Computed values

- wz-GaN:Be,Sn with 4.17% Be and 4.17% Sn as percentages of all cation sites, zero stress, single Ga44Be2Sn2N48 SQS, homogeneous polarization switching via the nonpolar h-BN-like phase: LDA (remark: not checked against measurements) polarization switching barrier 463.0 meV per formula unit, reaction energy of polarization switching, E_final − E_initial, without dopant rearrangement 0.0 meV per formula unit, half the switched polarization along c 136.5 μC cm⁻²
- polar orthorhombic (Pca21) ZrO2 with Ba on 6.25% of the cation sites and Nb on 12.5% of the cation sites, zero stress, one Zr26Nb4Ba2O64 SQS supercell, coherent switching, oxygen moving across the cation planes, Pbcm pathway: LDA (remark: not checked against measurements) polarization switching barrier 75.6 meV per formula unit, reaction energy of polarization switching, E_final − E_initial, without dopant rearrangement 1.8 meV per formula unit, half the switched polarization along c 61.9 μC cm⁻²